First-principles data

r2SCAN gives C_N (site 2 of 5) in Hf3ZrTiN5 (hafnium zirconium titanium nitride) (space group R3m, #160) (1 in 20) a substitutional energy of 1.18 eV.
PBEsol0 predicts that As2 Be2 Sb2 Si1 Sn1 (space group P1, #1) has a formation energy referenced to the I-4 phases of Be2SnSiAs4 and Be2SnSiSb4 of 18.07 meV/atom.
HSE06 gives neutral Va_Ta (11-fold site) in a sheet of Ta2Te3 (tantalum telluride) (30-atom cell, Ta-rich) (remark: doubtful: it includes the strain energy of another functional's geometry) a defect formation enthalpy ΔHf of 1.75 eV.
HSE06 predicts that Zr_Se in O3 Se1 Sr1 (space group Pnma, #62) (1 in 8) has a lattice parameter a of 12.86 angstrom, a b-axis lattice constant of 5.587 angstrom, a unit-cell edge length c of 4.393 angstrom, an avg. dopant–NN distance (3 neighbors) of 1.927 angstrom and an atomic volume change ΔΩ/Ω0 of 1.678 %.
r2SCAN gives the (0001) surface of alpha-Ga2O3 (space group R-3c) (9.0 Å film) a surface energy of 1.27 J/m2.
PBEsol predicts that the Mg-Ru-Al-In compound Mg4Ru2AlIn (space group C2/m, #12) has an enthalpy of formation of -0.10 eV atom⁻¹.
r2SCAN+SOC gives Hf_Zr in Zr-Ti-Au compound ZrTi3Au4 (space group P4mm, #99) (1 in 4) a substitutional energy of -0.03 eV.
r2SCAN predicts that the (10-10) face of Nb-Ru-Co compound NbRuCo (space group P63/mmc, #194) (14.5 Å film) (remark: doubtful) has a workfunction of 3.90 eV.
HSE06 predicts that Cl2 H1 Rb3 (space group P-3m1, #164) has a calculated band gap of 4.30 eV.
PBEsol gives a (100) film of BaTiNiAs2 (about 12 Å thick, with Ta for the outermost Ti) a workfunction of 3.72 eV.
HSE06 predicts that the (101) face of Y-Sc compound Y4Sc3 (space group I4/mmm, #139) (6.8 Å film) has a workfunction of 3.16 eV.
HSE03 gives the (110) face of BaPt2Sb2 (barium platinum antimonide) (space group C2/m, #12) (9.5 Å film) a D(E) averaged from about 0.2 eV below to about 0.2 eV above EF of 0.441 states/eV per atom.
HSE06 gives the (010) face of RaAg2SnS4 (radium silver tin sulfide) (space group I222, #23) (3.6 Å film) an electron affinity (EA) of 3.44 eV.
r2SCAN+rVV10+SOC gives 14H-PbI2 (space group P3m1) an enthalpy of formation of -0.92 eV atom⁻¹. In experiments on PbI2 (trigonal, P-3m1), the formation enthalpy is -175.5 kJ/mol, or -0.6063 eV/atom (298 K).
BEEF-vdW predicts that neutral Va_Ni (next to 10 Co, 1 Ni and 1 Pd) in Co-Pd-Ni compound Co11Pd3Ni2 (space group Pm, #6) (32-atom cell, from the pure elements) (remark: doubtful: it includes the strain energy of another functional's geometry) has a defect formation enthalpy ΔHf of 1.62 eV.
PBEsol predicts that the (001) surface of GdLuO3 (space group Pnma) (11.2 Å film) has a ⟨dNN⟩ of 2.170 angstrom, a slab thickness d between the centres of the outermost atoms of 9.897 angstrom and a smallest interatomic separation of 2.076 angstrom.
r2SCAN gives the Ta-Nb-Al compound TaNb5Al7 (space group R3m, #160) an average volume per atom of 16.2 Å³/atom.
r2SCAN+D3(BJ) gives P_S (site 5 of 5) in B2 S5 Sr2 (space group P1, #1) (1 in 20) a net spin magnetic moment per cell of 1 μB and a largest local magnetic moment (spin contribution) of 0.256 μB.
rVV10 gives Sn substituting for Se (site 1 of 4) in 4Hc-TaSe2 (space group P63mc) (1 in 24) a D(E) averaged from about 0.4 eV below to about 0.4 eV above EF of 0.665 states/eV per atom.
MACE-MPA-0+D3(BJ) (machine-learned potential) predicts that Ir substituting for Ga in rock-salt GaN (space group Fm-3m) (1 in 27) has a substitutional energy of 2.53 eV.
PBEsol predicts that Y2IrSi2 (yttrium iridium silicide) (space group P4/mbm, #127) has a min. optical phonon freq. at Γ (imag. as negative) of 27.84 cm^-1.
HSE06 predicts that Zn2VO4 (space group Fd-3m) has a magnetization M of 0.14 Bohr magnetons per atom.
r2SCAN predicts that CoCu3Al4 (space group P4/mmm) has a lattice parameter a of 2.920 angstrom and a unit-cell edge length c of 11.74 angstrom.
r2SCAN gives the (11-20) face of KLi2LuSb2 (potassium lithium lutetium antimonide) (space group P-3m1, #164) (6.9 Å film) a surface energy of 0.53 J/m2.
TPSS predicts that In_Si in ZrPtSi (zirconium platinum silicide) (space group Pnma, #62) (1 in 8) (remark: doubtful: it includes the strain energy of another functional's geometry) has a substitutional energy of 2.27 eV.
HSE06 predicts that the (100) face of Cu-Zn compound Cu2Zn3 (space group Fdd2, #43) (8.7 Å film) (remark: doubtful: it includes the strain energy of another functional's geometry) has a surface energy of 0.96 J/m2.
r2SCAN predicts that Ni substituting for Cr in Cr2Rh (space group Fd-3m) (1 in 16) has a lattice parameter a of 6.623 angstrom, an avg. dopant–NN distance (6 neighbors) of 2.353 angstrom and an atomic volume change ΔΩ/Ω0 of -0.163 %.
PBEsol predicts that P_O (next to 2 Ni) in La2NiO4 (lanthanum nickel oxide) (space group Cmce, #64) (12.5% P) has a D(E) averaged from about 0.4 eV below to about 0.4 eV above EF of 0.403 states/eV per atom, a spin polarisation in the vicinity of the Fermi level of -20.97 %, a net spin magnetic moment per cell of 1.275 μB and a largest local magnetic moment (spin contribution) of 0.406 μB.
PBEsol gives the (11-20) face of CaAgF3 (calcium silver fluoride) (space group R3c, #161) (5.9 Å film) a calculated Eg (direct) of 2.679 eV.
PET-MAD-S 1.6 (machine-learned potential) predicts that F_N (site 2 of 2) in Al8 C3 N4 (space group R-3m, #166) (1 in 12) has a substitutional energy of 0.60 eV.
r2SCAN gives neutral Va_Zr (14-fold site) in Zr3InC (zirconium indium carbide) (space group C2/m, #12) (30-atom cell, from the pure elements) a defect formation enthalpy ΔHf of 2.63 eV.
r2SCAN predicts that HfRhAs (hafnium rhodium arsenide) (space group Pnma, #62) has a lattice parameter a of 6.576 angstrom, a b-axis lattice constant of 3.900 angstrom and a unit-cell edge length c of 7.566 angstrom.